When the ordered GaSb₀.₇₅P₀.₂₅(1 1 0) surface [P4̄3m, No. 215] is calculated with r²SCAN+rVV10, the surface energy γ is 0.70 J/m^2.
We ran r²SCAN on the half-Heusler PdSnTi(1 1 1) surface and found that its surface energy γ is 1.63 J/m^2.
We ran r²SCAN+U on the natrochalcite-type H₃NaNi₂O₁₀S₂(0 0 1) surface (remark: may be polar) and found that its surface energy γ is 1.76 J/m^2.
When the defect chalcopyrite zinc gallium sulfide(1 0 1) surface is calculated with r²SCAN (remark: may be polar), the surface energy γ is 0.59 J/m^2.
When the Nb₈Tc(2 1 1) surface [I4/mmm, No. 139] is calculated with r²SCAN, the surface energy γ is 2.57 J/m^2.
When the FeGa₂Mn(1 0 0) surface [I4/mmm, No. 139] is calculated with r²SCAN, the surface energy γ is 1.45 J/m^2.
We ran r²SCAN on the Na₂NdO₁₅P₅(0 0 1) surface [Cc, No. 9] and found that its surface energy γ is 0.63 J/m^2.
When the B₁₂KSm(1 0 0) surface [Fm3̄m, No. 225] is calculated with PBEsol, the surface energy γ is 2.52 J/m^2.
When the (100) surface of PbPr2Se4 [I-42d] is calculated with r²SCAN, the surface energy γ is 0.45 J/m^2.
When the CIn₂Th₃(1 3 0) surface [Cmmm, No. 65] is calculated with r²SCAN, the surface energy γ is 1.12 J/m^2.
When the Ge₂SrZn₂(1 1 4) surface [I4/mmm, No. 139] is calculated with r²SCAN, the surface energy γ is 0.71 J/m^2.
We ran r²SCAN on the O₅Sr₂Zn₃(1 4 0) surface [Amm2, No. 38] (remark: may be polar) and found that its surface energy γ is 0.87 J/m^2.
We ran r²SCAN on the As₇Ge₄InRb₂(1 0 0) surface [Cm, No. 8] and found that its surface energy γ is 0.24 J/m^2.
We ran r²SCAN on the Hf₄IrNi(3 2 1) surface [I422, No. 97] and found that its surface energy γ is 2.09 J/m^2.
We ran r²SCAN+rVV10 on the NaSn₃Te₄(2 0 1) surface [Cmmm, No. 65] and found that its surface energy γ is 0.32 J/m^2.
We ran r²SCAN on the Ag₆F₁₂Li(123̄2) surface [R3̄, No. 148] and found that its surface energy γ is 0.31 J/m^2.
When the NaFe₂Mo₂O₈(OH)·H₂O(1 1 1̄) surface [Cm, No. 8] is calculated with r²SCAN (remark: may be polar), the surface energy γ is 0.53 J/m^2.
When the AlSi₃Ti₂(1 1 5) surface [Amm2, No. 38] is calculated with r²SCAN+rVV10, the surface energy γ is 2.01 J/m^2.
When the K₃NaO₈Ru₂(0 1 0) surface [C2/c, No. 15] is calculated with r²SCAN, the surface energy γ is 0.34 J/m^2.
When the chalcopyrite GeSb₂Zn(1 0 0) surface is calculated with PBEsol, the surface energy γ is 0.56 J/m^2.
When the (103) surface of BiOS [I4/mmm] is calculated with r²SCAN+rVV10, the surface energy γ is 0.70 J/m^2.
When the (1 1 1̄) surface of tungsten(IV) chloride (WCl₄) [C2/m, No. 12] is calculated with r²SCAN+rVV10, the surface energy γ is 0.30 J/m^2.
When the ordered SnTe₀.₈S₀.₂(101̄4) surface [R3m, No. 160] is calculated with r²SCAN+rVV10, the surface energy γ is 0.37 J/m^2.
We ran r²SCAN on the Cu₄Si₂Zr₃(101̄0) surface [P6̄2m, No. 189] and found that its surface energy γ is 2.16 J/m^2.
When the NiSn₂Y₃(2 0 1) surface [Pnma, No. 62] is calculated with r²SCAN+rVV10, the surface energy γ is 1.28 J/m^2.
When the ordered Cd₀.₅Zn₀.₅S(1 0 0) surface [P4̄m2, No. 115] is calculated with r²SCAN, the surface energy γ is 0.49 J/m^2.
We ran r²SCAN on the AlCa₃N₃(1 0 0) surface [P2₁/c, No. 14] and found that its surface energy γ is 1.03 J/m^2.
We ran r²SCAN on the Ba₂CoCu₂O₇Y(0 1 3) surface [Pmmm, No. 47] and found that its surface energy γ is 0.89 J/m^2.
We ran r²SCAN on the IrMnO₄(3 0 1) surface [I4₁md, No. 109] (remark: may be polar) and found that its surface energy γ is 1.74 J/m^2.
When the In₃Mg₂Zr(1 1 0) surface [Cmmm, No. 65] is calculated with r²SCAN, the surface energy γ is 0.96 J/m^2.
We ran r²SCAN on the (001) surface of MoPt3 [Pmmn] and found that its surface energy γ is 1.93 J/m^2.
When the CRh₃Y(1 0 0) surface [Pm3̄m, No. 221] is calculated with r²SCAN, the surface energy γ is 1.87 J/m^2.